H-Si(100) surface (2×1, 1 H on each dimer atom), etch step (*Si)2(*SiH)SiH + HCl(g) → (*Si)2SiHCl + *SiH2 (HCl breaking the Si-Si dimer bond; biaxially strained by -2%), periodic slab with a lateral area of 1.14 nm²
functional: transition-state theory on HSE06-D3(BJ)//r²SCAN+rVV10 with a ωB97M-V cluster correction
remark: r2SCAN+rVV10 missed its lab check on barriers
log₁₀[r(1 Torr, 25 °C)/s⁻¹] for reaction from the gas phase (r per free site): -20.2
log₁₀[r(1 Torr, 250 °C)/s⁻¹] for reaction from the gas phase (r per free site): -10.2
log₁₀[r(1 Torr, 600 °C)/s⁻¹] for reaction from the gas phase (r per free site): -4.7
log₁₀[k(25 °C)/s⁻¹] for reaction from the adsorbed complex: -13.6

amorphous SiO<sub>2</sub> surface with 4.1 OH nm⁻², etch step (*O)2SiF2 + H2O(g) → (*O)SiF2(OH) + *OH (H2O breaking the Si-O back bond), 1.45 nm² cell, Si site starting with 1.58 and 1.58 Å bonds to F and 1.59 and 1.61 Å bonds to O
functional: transition-state theory on RPBE//r²SCAN+rVV10
remark: r2SCAN+rVV10 missed its lab check on barriers; one patch of a glass that a learned potential made; one site of one small amorphous model; the reference surface relaxed to a lower form; the surface is metastable, as it has a lower form
log10 of the rate of passing over the activation barrier in s⁻¹ per available site, gas reactant at 1 Torr, 25 °C: -14.1
log10 of the rate of passing over the activation barrier in s⁻¹ per available site, gas reactant at 1 Torr, 250 °C: -7.3
log10 of the rate of passing over the activation barrier in s⁻¹ per available site, gas reactant at 1 Torr, 600 °C: -3.5

H:Si(001)-2×1, reaction GeH3SiH3(g) + H* → GeH3* + SiH4(g) (exchange with a surface group; the molecule's Ge atom gives one of its own H atoms to the leaving group, and takes the surface's) at a surface Ge atom next to Ge, periodic cell with a 2.36 nm² cross section
functional: transition-state theory on HSE06-D3(BJ)//r²SCAN+rVV10
remark: not checked against measurements
log10 of the pseudo-first-order rate constant (s⁻¹) for reaction of a free site with the gas at 1 Torr and 400 °C: -6.4
log10 of the pseudo-first-order rate constant (s⁻¹) for reaction of a free site with the gas at 1 Torr and 600 °C: -4.2
log10 of the pseudo-first-order rate constant (s⁻¹) for reaction of a free site with the gas at 1 Torr and 800 °C: -2.8
log10 of the pseudo-first-order rate constant (s⁻¹) for reaction of a free site with the gas at 1 Torr and 1000 °C: -1.8
log10(k<sub>f</sub>/s⁻¹) at 400 °C starting from the adsorbed pre-reaction complex: 1.1
log10(k<sub>f</sub>/s⁻¹) at 600 °C starting from the adsorbed pre-reaction complex: 4.0

clean InAs(110) surface, etch step HBr(g) → Br (on 1 In) + H (on 1 As) (HBr splitting its H-Br bond, starting over In and As), lateral cell area of 1.57 nm²
functional: transition-state theory on ωB97M-V//r²SCAN+rVV10
remark: not checked against measurements
log10 of the rate of passing over the activation barrier in s⁻¹ per available site, gas reactant at 1 Torr, 25 °C: 2.0
log10 of the rate of passing over the activation barrier in s⁻¹ per available site, gas reactant at 1 Torr, 250 °C: 2.3
log10 of the rate of passing over the activation barrier in s⁻¹ per available site, gas reactant at 1 Torr, 600 °C: 2.6
log10 of the rate coefficient in s⁻¹ for crossing the activation barrier from the adsorbed state, 25 °C: 5.0
log10 of the rate coefficient in s⁻¹ for crossing the activation barrier from the adsorbed state, 250 °C: 7.9
log10 of the rate coefficient in s⁻¹ for crossing the activation barrier from the adsorbed state, 600 °C: 9.4